{"formula": "CrAsS2", "sg": "C2/m", "case": "on the lattice of CrSbS2", "xc": "HSE12s", "D(E) averaged from about 0.4 eV below to about 0.4 eV above E_F [states/eV per atom]": 0.164, "largest local spin magnetic moment μ_spin [Bohr magnetons]": 3.026}
{"formula": "Pd4W3V5", "sg": "Imm2", "xc": "AM05", "remark": "doubtful: the average over energy may be far from the value at the Fermi level itself, and can even change the other way", "D(E) averaged from about 0.4 eV below to about 0.4 eV above E_F [states/eV per atom]": 0.848}